Simulation summary

Crystal; Space group; System; Method; Remark; Result
InP; F-43m, #216; substitutional C on the In site at the In-core 90° Shockley partial, Burgers vector 1/6⟨112⟩, line along ⟨110⟩, glide plane (111), core structure: glide set, with the double-period reconstruction, one defect per 16.7 Å of line; HSE06 on r2SCAN geometries; "the same calculation in r2SCAN missed its lab check in Si; the core shifts or is rebuilt, so it depends on the defects' spacing; includes the potential of a charged line, which depends on the cell"; binding energy to the dislocation (positive if they attract, Fermi level 64% of the way up the gap, charge +2 at the core and +1 in the bulk) 1.53 eV
SiC; F-43m; Sn on Si's site at the C core of the Lomer edge dislocation, Burgers vector 1/2⟨110⟩, line along ⟨110⟩, glide plane (001), core structure: 5/7 ring, one defect per 12.3 Å of line; r2SCAN; "this method missed its lab check in Si; the crystal between the cell's cores is strongly sheared"; binding energy to the dislocation (positive if they attract, charge 0) 1.99 eV
Si; Fd-3m; interstitial As at the 30° Shockley partial, Burgers vector 1/6⟨112⟩, line along ⟨110⟩, glide plane (111), core structure: glide set, with its core atoms paired along the line, one defect per 15.4 Å of line; HSE06 on r2SCAN geometries; the same calculation in r2SCAN missed its lab check; "binding energy to the dislocation (positive if they attract, Fermi level 0.16 eV above the valence band) 1.47 eV; binding energy to the dislocation (positive if they attract, Fermi level 1.11 eV above the valence band) 2.17 eV"
GaAs; F-43m, #216; Au_Ga at the Ga core of the vacancy-type Frank partial dislocation, Burgers vector 1/3⟨111⟩, line along ⟨110⟩, fault plane (111), lowest core structure found, one defect per 16.0 Å of line; r2SCAN; this method missed its lab check in Si; "binding energy to the dislocation (positive if they attract, Fermi level at mid-gap, charge 0 at the core and -1 in the bulk) 1.73 eV; binding energy to the dislocation (positive if they attract, charge 0) 1.94 eV; binding energy to the dislocation (positive if they attract, charge -1) 1.42 eV; binding energy to the dislocation (positive if they attract, charge -2) 1.26 eV"
CdTe; F-43m; N on Te's site at the Te core of the 30° Shockley partial, Burgers vector 1/6⟨112⟩, line along ⟨110⟩, glide plane (111), lowest core structure found, one defect per 18.5 Å of line; r2SCAN; "this method missed its lab check in Si; includes the potential of a charged line, which depends on the cell"; "binding energy to the dislocation (positive if they attract, Fermi level 0.51 eV above the valence band) 0.53 eV; binding energy to the dislocation (positive if they attract, Fermi level 1.12 eV above the valence band) -0.11 eV"
Nb; Im-3m, #229; substitutional Ti on the Nb site at the 1/2⟨111⟩ screw dislocation, Burgers vector 1/2⟨111⟩, line along ⟨111⟩, one defect per 8.5 Å of line; PBEsol; the same calculation in r2SCAN missed its lab check in other metals; binding energy to the dislocation (positive if they attract) 0.14 eV
AlN; P6_3mc, #186; carbon on the nitrogen sublattice at a threading edge dislocation with b = 1/3⟨11-20⟩, Burgers vector 1/3⟨11-20⟩, line along [0001], glide plane (1-100), core structure: 4 ring, one defect per 10.0 Å of line; HSE06 on r2SCAN geometries; the same calculation in r2SCAN missed its lab check in Si; "binding energy to the dislocation (positive if they attract, charge -1) 1.97 eV; binding energy to the dislocation (positive if they attract, charge +1) 3.30 eV"
AlP; F-43m, #216; F_i at the 30° P-core Shockley partial, Burgers vector 1/6⟨112⟩, line along ⟨110⟩, glide plane (111), core structure: glide set, with its core atoms paired along the line, one defect per 15.5 Å of line; HSE06 on r2SCAN geometries; "the same calculation in r2SCAN missed its lab check in Si; includes the potential of a charged line, which depends on the cell"; binding energy to the dislocation (positive if they attract, charge -1) 1.34 eV
AlSb; F-43m, #216; Al-site Fe at the 30° Sb-core Shockley partial, Burgers vector 1/6⟨112⟩, line along ⟨110⟩, glide plane (111), core structure: glide set, with its core atoms paired along the line, one defect per 17.5 Å of line; r2SCAN; "this method missed its lab check in Si; includes the potential of a charged line, which depends on the cell"; binding energy to the dislocation (positive if they attract, charge -1) 0.50 eV
GaP; F-43m, #216; substitutional Ni on the Ga site at the P core of the Lomer edge dislocation, Burgers vector 1/2⟨110⟩, line along ⟨110⟩, glide plane (001), core structure: 5/7 ring, one defect per 15.4 Å of line; dielectric-dependent r2SCAN hybrid on r2SCAN geometries; "the same calculation in r2SCAN missed its lab check in Si; may be much too strong, as the cell's other dislocations add to the shear; includes the potential of a charged line, which depends on the cell; the crystal between the cell's cores is strongly sheared"; binding energy to the dislocation (positive if they attract, charge -1) 0.87 eV
BN; F-43m, #216; B-site Ti at a perfect (undissociated) screw dislocation, Burgers vector 1/2⟨110⟩, line along ⟨110⟩, lowest core structure found, one defect per 10.2 Å of line; r2SCAN; this method missed its lab check in Si; "binding energy to the dislocation (positive if they attract, charge +1) 2.35 eV; binding energy to the dislocation (positive if they attract, charge 0) 2.70 eV"
AlAs; F-43m, #216; substitutional Mn on the Al site at the Al-core 90° Shockley partial, Burgers vector 1/6⟨112⟩, line along ⟨110⟩, glide plane (111), core structure: glide set, with the double-period reconstruction, one defect per 16.1 Å of line; r2SCAN; "this method missed its lab check in Si; includes the potential of a charged line, which depends on the cell"; "binding energy to the dislocation (positive if they attract, Fermi level 0.78 eV above the valence band) 0.95 eV; binding energy to the dislocation (positive if they attract, Fermi level 1.29 eV above the valence band) 0.07 eV"